Calculations on the (011) surface of Gd2Zn(SO4)2(TeO3)2 in P-1 (ending in O over half a plane of S2O2, O, O and Gd) with r2SCAN yield a Δz of surface O (positive away from the slab center) of -0.17 Å.

Calculations on the (102) surface of La2Mg4CoCu in Amm2 (ending in half a plane of La over Mg) with r2SCAN yield a workfunction of 3.1 eV.

With r2SCAN, we obtain for Mo₃MgS₄ (001) in P1̄ (outermost layer MgS, subsurface S, from the bulk band edges) an ionization potential (IP) of 5.3 eV.

Calculations on Ga₄LaSr (0001) in P6/mmm (outermost layer half a layer of Sr, subsurface 2 Ga) with r2SCAN yield a direction-averaged surface stress (tensile positive) of -0.4 N/m.

Calculations on the indium-vacancy pair (In(Ga)–Va(Ga)) in monoclinic Ga₂O₃ with r2SCAN (remark: In_Ga–v_Ga(-3) may not be converged; In_Ga–v_Ga can rearrange into a lower defect) yield a (-3/-2) level relative to the valence band maximum of 1.47 eV.

With r2SCAN with HSE06 band edges, we obtain for substitutional carbon on the nitrogen site in 4H-AlN (at (0, 0, 0.31), Wyckoff 2a) a no. of unpaired e⁻ (charge +2) of 3, a no. of unpaired e⁻ (charge +1) of 2, a no. of unpaired e⁻ (charge 0) of 1 and a no. of unpaired e⁻ (charge -1) of 0.00.

With r2SCAN with HSE06 band edges, we obtain for Li on Mg's site in BaMg3(CO3)4 in R32 (remark: further charges may be stable) a zero-phonon line for electron capture in charge state 0 of 4.85 eV, a lattice reorganization energy λ (e⁻ capture, initial q = 0) of 1.50 eV, a ⟨ħω⟩ (e⁻ capture, initial q = 0) of 95 meV, a HR factor S, lower limit (e⁻ capture, charge state 0) of 15.9, a classical nonradiative multiphonon (NMP) barrier for electron capture in charge state 0 of 1.86 eV and a PL peak position for radiative electron capture by the 0 charge state of 3.34 eV.

Calculations on ZrHf₄C₄ (101) in I4/m (outermost layer Hf, subsurface C and Hf) with r2SCAN yield a γ_surf of 2.7 J m-2.

With r2SCAN with HSE06 band edges, we obtain for interstitial calcium in CaP₄O₁₁ in Cmce (remark: further charges may be stable) a free-to-bound emission linewidth at room temperature (hole capture in charge state 0) of 0.89 eV.

Calculations on a small electron polaron in AlGa₃P₄ in P4̄3m with r2SCAN (remark: no self-trapped carrier was found) yield a polaron binding energy of 0.00 eV.

Calculations on the zirconium-vacancy pair (Zr(Hf)–Va(Hf)) in monoclinic HfO₂ with r2SCAN (remark: the host may rearrange around Zr_Hf–v_Hf(-1); the host may rearrange around v_Hf(-1)) yield a binding energy E_b for Zr(Hf) (q = 0) + Va(Hf) (q = -1) → (Zr(Hf)-Va(Hf)) (q = -1) (energy cost of separating the pair) of 0.09 eV.

Calculations on the (101) surface of BaLaCuSe3 in Pnma (ending in Cu over half a plane of Se and Se) with r2SCAN+rVV10 yield a Δz of surface Cu (positive away from the slab center) of -0.51 Å.

With PBE0, we obtain for C on O's site next to La on Zr's site in monoclinic ZrO2 in P21/c (remark: the host may rearrange around C_O(+4)) a binding energy E_b for C(O) (q = +4) + La(Zr) (q = -1) → (C(O)-La(Zr)) (q = +3) (energy cost of separating the pair) of 1.38 eV.

With DD-RSH-CAM, we obtain for Mg on Al's site in Mg2Al2S5 in P-3m1 (remark: further charges may be stable) a (0/+1) level relative to the valence band maximum of 0.40 eV, a (0/+1) level's depth below the conduction band minimum of 3.27 eV, a (-1/0) level relative to the valence band maximum of 0.76 eV and a (-1/0) level's depth below the conduction band minimum of 2.90 eV.

With r2SCAN+U, we obtain for the (110) surface of Ni2Te3O8 in C2/c (ending in O over Ni) an energy separation of unfilled surface states below the conduction-band bottom of 0.32 eV and a direction-averaged surface stress (tensile positive) of -0.1 N/m.

With r2SCAN+rVV10 with HSE06 band edges, we obtain for substitutional phosphorus on the silicon site in SiSeS in Cmmm a free-to-bound emission linewidth at room temperature (hole capture in charge state 0) of 0.53 eV.

Calculations on AlInAu₂Sr (112) in P4/nmm (outermost layer Al, subsurface Au) with r2SCAN yield a γ_surf of 0.8 J m-2.

Calculations on a selenium-on-tellurium antisite in Ga₂Ag₂TeSe₃ in C2 (in the growth regime where the defect forms most readily) with r2SCAN+rVV10 with HSE06 band edges yield a defect formation energy of the 0 charge state for E_F at the valence band edge of -0.04 eV.

With r2SCAN with HSE06 band edges, we obtain for substitutional magnesium on the silicon site in beta-Si₃N₄ (remark: further charges may be stable) a zero-phonon line for electron capture in charge state -1 of 4.15 eV, a lattice reorganization energy λ (e⁻ capture, initial q = -1) of 0.82 eV, a ⟨ħω⟩ (e⁻ capture, initial q = -1) of 93 meV, a HR factor S, lower limit (e⁻ capture, charge state -1) of 8.9, a classical nonradiative multiphonon (NMP) barrier for electron capture in charge state -1 of 3.37 eV and a PL peak position for radiative electron capture by the -1 charge state of 3.33 eV.

Calculations on MoSr₂O₄ (100) in Pbca (outermost layer half a layer of O, subsurface Sr₂MoO₂, from the bulk band edges) with r2SCAN+U yield an electron affinity χ of 2.6 eV.

With r2SCAN+rVV10 with HSE06 band edges, we obtain for a silver-on-arsenic antisite in AgK₂As₃Se₆ in P2₁/c (lattice site 4e (0.28, 0.09, 0.66), growth environment where the defect forms most readily) a formation energy with the Fermi level at midgap of 0.81 eV.

With r2SCAN, we obtain for the (011) surface of MnP-type PtGe in Pnma (ending in Ge over Pt) a direction-averaged surface stress (tensile positive) of 1.1 N/m.

With r2SCAN with HSE06 band edges, we obtain for substitutional aluminum on the titanium site in SnTiCa₂Si₂O₁₀ in P1̄ a zero-phonon line for electron capture in charge state 0 of 3.10 eV, a lattice reorganization energy λ (e⁻ capture, initial q = 0) of 1.34 eV, a ⟨ħω⟩ (e⁻ capture, initial q = 0) of 64 meV, a HR factor S, lower limit (e⁻ capture, charge state 0) of 21.1, a classical nonradiative multiphonon (NMP) barrier for electron capture in charge state 0 of 0.58 eV and a PL peak position for radiative electron capture by the 0 charge state of 1.76 eV.

Calculations on the tungsten-vacancy pair (W(Hf)–Va(Hf)) in ZrHfO₄ in Pc (long-range-ordered alloy) with PBE0 (remark: the host may rearrange around W_Hf–v_Hf(+1); W_Hf–v_Hf can rearrange into a lower defect; the host may rearrange around v_Hf(-1); v_Hf can rearrange into a lower defect; a level of W_Hf–v_Hf may be missing) yield a binding energy E_b for W(Hf) (q = +2) + Va(Hf) (q = -1) → (W(Hf)-Va(Hf)) (q = +1) (energy cost of separating the pair) of 0.88 eV.

With r2SCAN+rVV10 with HSE06 band edges, we obtain for a selenium-on-zinc antisite in ZnMgSe₂ in Pna2₁ (in the growth regime where the defect forms most readily) a defect formation energy of the +2 charge state for E_F at the valence band edge of 0.64 eV, a defect formation energy of the +1 charge state for E_F at the valence band edge of 0.98 eV, a defect formation energy of the 0 charge state for E_F at the valence band edge of 1.75 eV, a defect formation energy of the -1 charge state for E_F at the valence band edge of 3.82 eV and a defect formation energy of the -2 charge state for E_F at the valence band edge of 5.63 eV.

Calculations on a hydrogen interstitial defect in Zn₇MgO₈ in Cm with r2SCAN with HSE06 band edges yield a (0/+1) level relative to the valence band maximum of 2.77 eV and a (0/+1) level's depth below the conduction band minimum of 0.04 eV.

Calculations on Ge₃N₄ (100) in I4̄3d (outermost layer half a layer of N, subsurface Ge, from the bulk band edges) with r2SCAN yield an electron affinity χ of 3.8 eV.

With r2SCAN with HSE06 band edges, we obtain for substitutional arsenic in hexagonal-diamond Ge (in the growth regime where the defect forms most readily) (remark: further charges may be stable) a defect formation energy of the +1 charge state for E_F at the valence band edge of 0.40 eV and a defect formation energy of the 0 charge state for E_F at the valence band edge of 0.78 eV.

Calculations on the fluorine-magnesium pair (F(O)–Mg(In)) in bixbyite In₂O₃ in Ia3̄ with PBE0 yield a binding energy E_b for F(O) (q = +1) + Mg(In) (q = 0) → (F(O)-Mg(In)) (q = +1) (energy cost of separating the pair) of 0.28 eV and a binding energy E_b for F(O) (q = +1) + Mg(In) (q = -1) → (F(O)-Mg(In)) (q = 0) (energy cost of separating the pair) of 0.68 eV.

Calculations on the vacancy-lithium pair (Va(Si)–Liᵢ) in α-quartz SiO₂ with HSE06 (remark: the host may rearrange around v_Si–Li_i(+1); shallow levels aren't counted) yield a maximum stable charge of 1 e.

With r2SCAN+rVV10 with HSE06 band edges, we obtain for a vacant tellurium site in AlCdCuTe₃ in Cm (under growth conditions most conducive to the defect, on the 2a site at (0.83, 0, 0.61)) (remark: further charges may be stable) a defect formation energy of the +2 charge state for E_F at the valence band edge of 2.52 eV, a defect formation energy of the +1 charge state for E_F at the valence band edge of 3.18 eV, a defect formation energy of the 0 charge state for E_F at the valence band edge of 2.49 eV, a defect formation energy of the -1 charge state for E_F at the valence band edge of 3.56 eV, a defect formation energy of the -2 charge state for E_F at the valence band edge of 4.58 eV and a defect formation energy of the -3 charge state for E_F at the valence band edge of 6.83 eV.

Calculations on C₁₂H₁₂Cl₄Cu₂N₆ (110) in C2/c (outermost layer H, subsurface H (out of CH₂), N, H, CH (out of CH₂), C and 2 C, from the bulk band edges) with HSE06 yield an electron affinity χ of 3.2 eV.